First-principles data

formula & symmetry & system & functional & remark & result \\
\hline
CaPb2Te3 (calcium lead telluride) & #71 & +0.5% uniaxial strain along [010] & r²SCAN & - & first-shell Ca bond distance (max.) 3.263 angstrom; mean transverse normal strain -0.043 % \\
ordered AgSnSi0.5Ge0.5Se4 & #5 & -3% biaxial strain in the (010) plane & CHGNet 0.3.0 (machine-learned potential) & doubtful: it relaxed to a cell whose proportions differ from the given one's by over 8% & volume 27.7 Å^3/atom \\
TaMoCo4Al2 intermetallic & #123 & -1.5% biaxial strain in the (001) plane & EAM (force field) & - & volume 13.7 Å^3/atom \\
ordered Hf0.5Ti0.5Cr2 & #51 & - & r²SCAN & - & density of states within about 0.4 eV of the Fermi energy 0.625 states/eV per atom \\
Mn3CoPt4 & C2/m & - & GGA-PBEsol & not the ground state & mass density 15.15 g/cc; mean nearest-neighbor separation 2.619 angstrom; unit-cell edge length a 8.325 angstrom; cell length b 3.860 angstrom; c 7.764 angstrom; conventional unit cell angle β 118.1 ° \\
Cs2MnF5 (cesium manganese fluoride) & #123 & - & BEEF-vdW & not the ground state & largest on-site spin moment 3.670 μB; MCA energy (positive for easy-axis anisotropy) 0.122 meV per atom; E_MCA/V (easy axis positive) 0.924 MJ/m³; M_orb for the most magnetic atomic species -0.030 μB \\
Ti4Ru2CoCu intermetallic & #38 & - & optB88-vdW & - & calculated band gap 0.00 eV \\
NiCu15 intermetallic & #187 & - & HSE & - & enthalpy of formation 0.03 eV/atom \\